Computed values

When Hf3 Ir1 Mn3 Ti1 (space group Pmmm) is calculated with PBEsol, the density is 12.90 g/cm³, the mean distance to the nearest neighbour is 2.624 Å, the lattice constant a is 3.128 Å, the lattice constant b is 4.439 Å, the lattice constant c is 8.716 Å and the mean distance from Hf to its 8 nearest neighbours is 2.711 Å.

We ran r²SCAN on Sr3Ni (space group P6322) and found that its density is 3.245 g/cm³, its mean distance to the nearest neighbour is 2.982 Å, its lattice constant a is 7.344 Å, its lattice constant c is 7.046 Å and its mean distance from Ni to its 6 nearest neighbours is 2.982 Å.

We ran r²SCAN on Bi3 K1 Zn4 (space group R-3m) and found that its density is 6.763 g/cm³, its mean distance to the nearest neighbour is 2.849 Å, its lattice constant a is 4.560 Å, its lattice constant c is 37.94 Å and its mean distance from Zn to its 4 nearest neighbours is 2.835 Å.

We ran PBEsol on NbMoCo5Pt (space group P1) and found that its density is 11.70 g/cm³, its mean distance to the nearest neighbour is 2.482 Å, its lattice constant a is 6.609 Å, its lattice constant b is 6.611 Å, its lattice constant c is 6.682 Å and its mean distance from Nb to its 12 nearest neighbours is 2.600 Å.

We ran r²SCAN on Pd1 Pt3 Se3 Te5 (space group R3) and found that its density is 9.524 g/cm³, its mean distance to the nearest neighbour is 2.652 Å, its lattice constant a is 9.269 Å, its lattice constant c is 11.01 Å, its mean distance from Se to its 4 nearest neighbours is 2.710 Å and its mean distance from Te to its 4 nearest neighbours is 2.770 Å.

When Nb2SnO6 (space group C2/m) is calculated with HSE06, the density is 5.112 g/cm³, the mean distance to the nearest neighbour is 1.928 Å, the lattice constant a is 9.988 Å, the lattice constant b is 3.841 Å, the lattice constant c is 7.462 Å and the β of the conventional cell is 114.7 °.

We ran PBEsol on Al12 Co2 Ir1 Pt1 (space group Pm) and found that its density is 5.790 g/cm³, its mean distance to the nearest neighbour is 2.643 Å, its lattice constant a is 4.859 Å, its lattice constant b is 2.809 Å, its lattice constant c is 17.49 Å and its β of the conventional cell is 95.30 °.

When As1 N1 O1 Si2 (space group P2_1) is calculated with HSE06, the density is 3.440 g/cm³, the mean distance to the nearest neighbour is 1.792 Å, the lattice constant a is 5.181 Å, the lattice constant b is 5.365 Å, the lattice constant c is 6.153 Å and the β of the conventional cell is 114.6 °.

When Hg4SrZn3O8 (space group R-3m) is calculated with HSE06, the density is 8.340 g/cm³, the mean distance to the nearest neighbour is 2.028 Å, the lattice constant a is 6.781 Å, the lattice constant c is 18.21 Å, the mean distance from Zn to its 6 nearest neighbours is 2.180 Å and the mean distance from Sr to its 6 nearest neighbours is 2.421 Å.

We ran r²SCAN on Al3 Hf1 Ni1 Pt2 Ti2 (space group Amm2) and found that its density is 9.442 g/cm³, its mean distance to the nearest neighbour is 2.559 Å, its lattice constant a is 3.357 Å, its lattice constant b is 12.11 Å, its lattice constant c is 6.956 Å and its mean distance from Hf to its 11 nearest neighbours is 2.878 Å.

We ran r²SCAN on CsPbI2Br (space group Cmc21) and found that its density is 5.090 g/cm³, its mean distance to the nearest neighbour is 3.274 Å, its lattice constant a is 4.656 Å, its lattice constant b is 15.15 Å, its lattice constant c is 12.47 Å and its mean distance from I to its 2 nearest neighbours is 3.236 Å.

We ran r²SCAN on Pb4MgSe5 (space group I4) and found that its density is 7.403 g/cm³, its mean distance to the nearest neighbour is 2.842 Å, its lattice constant a is 9.550 Å, its lattice constant c is 6.139 Å and its mean distance from Se to its 6 nearest neighbours is 3.044 Å.

When Al1 C1 Ta1 Zr1 (space group Imm2) is calculated with r²SCAN, the density is 8.270 g/cm³, the mean distance to the nearest neighbour is 2.378 Å, the lattice constant a is 3.189 Å, the lattice constant b is 28.32 Å, the lattice constant c is 5.535 Å and the mean distance from Ta to its 3 nearest neighbours is 2.193 Å.

We ran r²SCAN on C2 Cd1 N2 S2 (space group C2/c) and found that its density is 2.857 g/cm³, its mean distance to the nearest neighbour is 1.472 Å, its lattice constant a is 13.37 Å, its lattice constant b is 5.563 Å, its lattice constant c is 7.179 Å and its β of the conventional cell is 95.49 °.

We ran r²SCAN on Al8 Co1 Ni1 Rh6 (space group I4/mmm) and found that its density is 7.712 g/cm³, its mean distance to the nearest neighbour is 2.538 Å, its lattice constant a is 4.184 Å, its lattice constant c is 23.39 Å, its mean distance from Co to its 8 nearest neighbours is 2.490 Å and its mean distance from Ni to its 8 nearest neighbours is 2.490 Å.

We ran HSE06 on Ag1 Hf2 Li1 Sc2 Se8 (space group Imm2) and found that its density is 5.731 g/cm³, its mean distance to the nearest neighbour is 2.602 Å, its lattice constant a is 7.822 Å, its lattice constant b is 7.923 Å, its lattice constant c is 11.16 Å and its mean distance from Li to its 4 nearest neighbours is 2.553 Å.

We ran r²SCAN on Co1 Ga1 Zr4 (space group I422) and found that its density is 7.120 g/cm³, its mean distance to the nearest neighbour is 2.747 Å, its mean distance from Co to its 10 nearest neighbours is 2.775 Å and its mean distance from Ga to its 10 nearest neighbours is 2.775 Å.

We ran r²SCAN on LuCuCoAsP (space group C2221) and found that its density is 9.066 g/cm³, its mean distance to the nearest neighbour is 2.399 Å, its lattice constant a is 5.531 Å, its lattice constant b is 9.755 Å, its lattice constant c is 5.477 Å and its mean distance from P to its 5 nearest neighbours is 2.266 Å.

When InGaB4As6 (space group Cm) is calculated with r²SCAN, the density is 5.498 g/cm³, the mean distance to the nearest neighbour is 2.157 Å, the lattice constant a is 6.345 Å, the lattice constant b is 10.89 Å, the lattice constant c is 6.344 Å and the β of the conventional cell is 111.0 °.

We ran r²SCAN on Cu4 Pd1 Pt3 (space group Im-3m) and found that its density is 14.72 g/cm³, its mean distance to the nearest neighbour is 2.588 Å, its lattice constant a is 5.976 Å, its mean distance from Pd to its 8 nearest neighbours is 2.588 Å and its mean distance from Pt to its 8 nearest neighbours is 2.588 Å.

When Ag3 Au1 Cu16 Hf4 (space group P-43m) is calculated with r²SCAN, the density is 11.40 g/cm³, the mean distance to the nearest neighbour is 2.571 Å, the lattice constant a is 6.897 Å, the mean distance from Au to its 16 nearest neighbours is 2.891 Å and the mean distance from Ag to its 16 nearest neighbours is 2.891 Å.

We ran PBEsol on La4 Pd1 Pt3 Y6 (space group P1) and found that its density is 7.808 g/cm³, its mean distance to the nearest neighbour is 2.896 Å, its lattice constant a is 6.515 Å, its lattice constant b is 7.429 Å, its lattice constant c is 8.633 Å and its mean distance from Pt to its 7 nearest neighbours is 2.927 Å.

We ran r²SCAN on Al1 Ga4 Sb3 Se3 (space group Pmm2) and found that its density is 4.842 g/cm³, its mean distance to the nearest neighbour is 2.480 Å, its lattice constant a is 4.171 Å, its lattice constant b is 12.45 Å, its lattice constant c is 5.997 Å and its mean distance from Al to its 4 nearest neighbours is 2.641 Å.

We ran PBEsol on Bi1 Ga1 Sn6 (space group P4/mmm) and found that its density is 7.900 g/cm³, its mean distance to the nearest neighbour is 3.234 Å, its lattice constant a is 4.875 Å, its lattice constant c is 8.765 Å and its mean distance from Sn to its 12 nearest neighbours is 3.335 Å.